Calculated properties

Compound & Space group & Case & Functional & Remark & Result \\
\hline
a-SiO2 (4.1 OH/nm²) & - & O atom (in a molecule with no bond to the surface; bonded to H and C; donating an H bond to O) of intact adsorbed tBuCOOH, surface coverage 0.69 nm⁻² & HSE06 ΔSCF on r2SCAN+rVV10 geometries & its lab check passed, but had no case like this; one small patch, and a learned potential made the glass; the surface is metastable, as it has a lower form & O 1s core ionization energy (relative to the vacuum level of the surface with no adsorbate, calibrated using one experimental peak) 539.48 eV; O 1s BE shift from the substrate signal 1.31 eV \\
Si(100)(2×1) with two F atoms per dimer (one on each Si) & - & etch step (*Si)2(*SiF)SiF + NH3(g) → (*Si)2(*SiF)Si(NH2) + HF(g) (NH3 replacing F), in-plane cell area of 1.18 nm² & r2SCAN+rVV10 & - & length of the newly formed Si–N bond in the product 1.71 Å \\
cubic GaAs & - & C at an interstitial site, charge +1, spin 1/2, about C2v symmetry, nucleus: Ga with 1 C at 1.90 Å and 2 As at 2.36 Å, 1.9 Å from the atom with the most spin & HSE06 & the isotropic part lacks core polarization & principal value of A(⁶⁹Ga) closest to zero -120 MHz; gallium-69 hyperfine parameter along the principal axis of second-strongest coupling -121 MHz; principal value of A(⁶⁹Ga) with the greatest magnitude -125 MHz \\
ordered In0.75Al0.25As & P-43m, no. 215 & Ge dopant on an As site, ordered alloy & DD-RSH-CAM & not converged with the cell's size; spin-orbit coupling matters here, and is left out; this method missed its lab check & (−1/0) charge transition level above the VBM 0.20 eV; (−1/0) charge transition level below the CBM 0.95 eV \\